rev-vdW-DF2 predicts that Cd on W's site in free-standing monolayer 2H-WS2 (remark: such values missed their lab check) has a (1−/2−) thermodynamic transition level above the valence band edge of 2.08 eV, a (1−/2−) thermodynamic transition level below the conduction band edge of -0.22 eV and a CTL (-1/-2) w.r.t. vacuum of -3.85 eV.